Calculated properties

compound, space group, case, functional, remark, result
α-Al2O3, R-3c, "Ga on Al's site next to interstitial Cu, charge +3, spin 1, about C1 symmetry, nucleus: O with 1 Cu at 1.90 Å, 3 Al at 1.90 to 2.11 Å and 1 Ga at 2.20 Å, 1.9 Å from the atom with the most spin", HSE06, -, oxygen-17 hyperfine interaction tensor eigenvalue closest to zero -2.81 MHz; ¹⁷O principal hyperfine coupling constant (middle by magnitude) -2.91 MHz; principal component of A(¹⁷O) with the largest absolute value -49.4 MHz; core-polarization contribution to the ¹⁷O isotropic hyperfine coupling constant 12.3 MHz
"HfO₂:(Mg,Mo) in the polar Pca2₁ phase, on 3.12% and 3.12% of cation sites respectively", -, "unstressed, one Hf₃₀MgMoO₆₄ special quasi-random structure, single-domain, long axis labelled 1, positive 3 along the polarization relative to the fluorite parent phase", HSE06, not checked against measurements, "piezoelectric charge coefficient (d33) -2.0 pm/V; piezoelectric charge coefficient (d31) -8.5 pm/V; piezoelectric charge coefficient (d32) -1.5 pm/V; piezoelectric charge coefficient (d15) -5.7 pm/V; piezoelectric charge coefficient (d24) 5.7 pm/V; d33,f with in-plane substrate clamping, along c -4.11 pm/V"
"hydroxylated monoclinic HfO2(-111), with 2.3 terminal OH and 2.3 bridging OH per nm²", -, "band of the Hf-O stretch of OH bonded to Hf (one mode per cell) at the reacting site after the step (O)2HfCl2* + H2O → (O)2HfCl(OH)* + HCl (earlier: HfCl4 binds at O-H and loses Cl as HCl, then the grafted group loses Cl as HCl to another O-H), 1.3 nm² cell", rev-vdW-DF2, such values missed their lab check in r2SCAN+rVV10; the product may have lower forms, wave number (harmonic) 524 cm⁻¹
SiH₂Cl₂ on Si-terminated TaSi₂(10-12) with 6.5 I atoms per nm² preadsorbed, -, A = 1.53 nm², RPBE//rev-vdW-DF2, the same calculation in rev-vdW-DF2 missed its lab check on clean surfaces; the surface itself rearranges; an adsorbed state may be short-lived; it may split as it lands; the search may have missed a lower arrangement of the layer; it binds differently on the clean surface, change in adsorption energy relative to the clean surface (positive = weaker binding) 0.08 eV
wurtzite zinc(II) oxide, "P6₃mc, #186", "N incorporated on the O sublattice paired with a Zn vacancy, total magnetic moment 2 μB for q = +1 and 1 μB for q = 0, metastable configuration at q = +1", DD-r2SCAN, one charge is never the lowest (negative U), (0/+1) charge transition level above the VBM 2.38 eV; (0/+1) charge transition level below the CBM 0.97 eV
"SiCl₄* → SiCl₃* + Cl*, Co/Si-terminated CoSi(100), 2.6 acac nm⁻² precoverage", -, "1.56 nm² cell, acac: acetylacetonate", harmonic transition-state theory on RPBE//rev-vdW-DF2, "may be too fast, as any rise to the separated fragments isn't counted; the reactant is unbound in this method, so this means little", "log10(k1/s⁻¹), forward step, T = 200 °C -8.8; log10(k1/s⁻¹), forward step, T = 300 °C -5.0; log10(k1/s⁻¹), forward step, T = 400 °C -2.3"
reaction Mo(CH2CHCH2)Cp(CO)2* + O* → MoCp(CO)2* + CH2CH(CH2)O* on Mo(321), -, -, harmonic transition-state theory on r2SCAN+rVV10//rev-vdW-DF2, "the same calculation in rev-vdW-DF2 missed its lab check on barriers; an adsorbate's ring lies on the surface, and has nearly left its metal; the path may rise further; the barrier may be far too high, as the path may not begin at the reactant's lowest pose; only an estimate, as no saddle converged", "log10 of the site-normalized forward rate constant in s⁻¹ at unit coverages, 200 °C -7.7; log10 of the site-normalized forward rate constant in s⁻¹ at unit coverages, 300 °C -4.0; log10 of the site-normalized forward rate constant in s⁻¹ at unit coverages, 400 °C -1.4"
a free-standing (001) film of 6 cation layers cut from monoclinic (P21/c) ZrO2, -, "2×1 cell, bare, doped with 1 La for Zr and 1 interstitial H per 54 Å² cell, dopants in the outermost cation layer", r2SCAN+rVV10, not checked against measurements; the k-mesh can miss a band edge, "ionization potential (IP) at the face nearest the dopants 7.03 eV; VBM depth below the far-side vacuum level 8.09 eV; χ (dopant-side surface) 2.76 eV; electron affinity (E_vac − EC), far face 3.82 eV; computed bandgap (counting any surface states) 4.27 eV"
the gas-phase dissociative electron attachment e⁻ + VCl3(OSiMe3) → VCl2(OSiMe3)⁻ + Cl, -, -, B2GP-PLYP-D3(BJ)//ωB97X-D3(BJ), not checked against measurements, thermochemical threshold at 0 K 1.25 eV
"F/Si(100)-(2×1) (1 ML, one F per dimer atom)", -, "N atom (in C8H24N4Zr; bonded to 2 C and Zr; one of 2 alike) of reacted Zr(NMe2)4 (split into C4H12F2N2Zr (with F2 from the slab, with no bond to the surface) and 2 × C2H6N (on Si)), areal coverage of 0.85 per square nanometer", PBEsol ΔSCF on r2SCAN+rVV10 geometries, "its lab check passed, but had no case like this; other products may be lower", "N 1s BE (vs. E_vac of the adsorbate-free surface, one-point calibration to experiment) 403.30 eV"
an O vacancy with added F near the interface of Al2O3 on Ge(001), -, "0.4 Å into the amorphous Al2O3 from interface 1, the upper (001) face of Ge against Al2O3", TASK, one site in one model; a metastable level in HSE06; includes a wider rearrangement of the stack; the same calculation in HSE06 missed its lab check, Fermi energy relative to the Ge VBM at which charge states +1 and 0 are equally stable 0.40 eV
aqueous equilibrium [Ag(C2O4)(H2O)2]⁻ + C2O4²⁻ ⇌ [Ag(C2O4)2(H2O)]³⁻ + H2O, -, "ligand, in any protonation state: oxalate", r2SCAN-D4/SMD//B3LYP-D4 with 12 explicit outer waters, the same calculation in ωB97M-V/SMD missed its lab check; the method's mean absolute error on like measurements is 2.9 log units, log stability constant (log₁₀ K) at 25 °C -1.6
a-InGaZnO₄ at a low density of 5.24 g/cm³, -, "Ga atom (neighbours O at 1.83, 1.83 and 1.84 Å; nearest metal Zn at 2.89 Å; 1.68 Å from the defect) with the most spin in its sphere at an O vacancy with one H 2.5 Å away (charge 0; as H on metal; the missing O was bonded to 1 Ga and 2 Zn; the metals nearest to the vacant site are Ga at 1.7 Å, Zn at 1.8 Å, Zn at 2.2 Å, Ga at 3.5 Å and Zn at 3.6 Å)", r²SCAN, a learned potential made the glass; this form is never the stable one in HSE06, s-projected atomic spin population (PAW sphere) 0.055 electrons; l = 1 projected spin population in the atom's PAW augmentation sphere 0.085 electrons; atomic d spin population ρd within the PAW radius 0.011 electrons
interstitial C near the interface of SiO2 on 4H-SiC(11-20), -, "1.3 Å into the amorphous SiO2 from interface 2, bonded to 1 C + 1 H + 1 O + 1 Si at charge +2, bonded to 1 O + 2 Si at charge -2", TASK, one site in one model; one charge is only metastable; the defect moves or rebonds away from this site; the same calculation in HSE06 missed its lab check, +1/0 CTL referenced to the 4H-SiC VBM -0.13 eV
gaseous CoCp(NCMe), -, name: (acetonitrile)(cyclopentadienyl)cobalt, G0W0@ωB97X-D3(BJ)//ωB97X-D3(BJ), not checked against measurements; a ground state's spin is unsure, "ionization energy of occupied level 19, counted from the highest, degenerate levels grouped 13.5 eV; ionization energy of occupied level 20, counted from the highest, degenerate levels grouped 13.8 eV; ionization energy of occupied level 21, counted from the highest, degenerate levels grouped 13.9 eV; ionization energy of occupied level 22, counted from the highest, degenerate levels grouped 15.9 eV; ionization energy of occupied level 23, counted from the highest, degenerate levels grouped 16.0 eV; ionization energy of occupied level 24, counted from the highest, degenerate levels grouped 17.2 eV"
the gas-phase dissociative ionization e⁻ + Sb(OH)(OiPr)2 → Sb(OiPr)2 + OH⁺ + 2 e⁻, -, -, r2SCAN-D4//ωB97X-D3(BJ), not checked against measurements, thermochemical threshold at 0 K 16.74 eV